First-principles data

bare Mo(110), surface Mo atom (bonded to 10 Mo, and to C of the adsorbate; level with the adsorbate-free surface's top heavy atom; one of 2 alike) beside the adsorbed product of the step Et* → CH2=CH2* + H* (earlier: Et is adsorbed alone), coverage 0.89 per nm² by r2SCAN+rVV10 (remark: the product may have lower forms) → shortest bond length Mo-Mo 2.67 Å, longest bond length Mo-Mo 3.16 Å, bond length Mo-C (to the adsorbate) 2.49 Å